First-principles data

According to scalar-relativistic r²SCAN, the isolated neutral Ga–Pt diatomic system (stationary Ga atom bombarded by Pt at the stated lab energy, classical treatment, repulsive wall only, lowest state found) (remark: not checked against measurements) has a nuclear stopping cross section at 380 eV of 675 eV Å², a nuclear stopping cross section at 1139 eV of 1320 eV Å², a nuclear stopping cross section at 3798 eV of 2500 eV Å² and a nuclear stopping cross section at 11394 eV of 4210 eV Å². According to scalar-relativistic r²SCAN, the isolated neutral P–Pd diatomic system (stationary Pd atom bombarded by P at the stated lab energy, classical treatment, repulsive wall only, lowest state found) (remark: not checked against measurements) has a nuclear stopping cross section at 129 eV of 162 eV Å², a nuclear stopping cross section at 387 eV of 311 eV Å², a nuclear stopping cross section at 1291 eV of 537 eV Å² and a nuclear stopping cross section at 3873 eV of 778 eV Å². According to scalar-relativistic r²SCAN, the isolated neutral Cu–Hg diatomic system (stationary Cu atom bombarded by Hg at the stated lab energy, classical treatment, repulsive wall only, lowest state found) (remark: not checked against measurements) has a nuclear stopping cross section at 416 eV of 711 eV Å², a nuclear stopping cross section at 1247 eV of 1360 eV Å², a nuclear stopping cross section at 4157 eV of 2550 eV Å² and a nuclear stopping cross section at 12470 eV of 4290 eV Å². At the scalar-relativistic r²SCAN level, a single gas-phase pair of neutral Ar atoms (lowest electronic state found, classical scattering by the repulsive part of the potential, Ar striking Ar at rest, by laboratory energy) (remark: this method missed its lab check on noble gases' repulsion below 80 eV) shows a nuclear stopping cross section at 200 eV of 373 eV Å², a nuclear stopping cross section at 600 eV of 617 eV Å², a nuclear stopping cross section at 2000 eV of 894 eV Å² and a nuclear stopping cross section at 6000 eV of 1150 eV Å².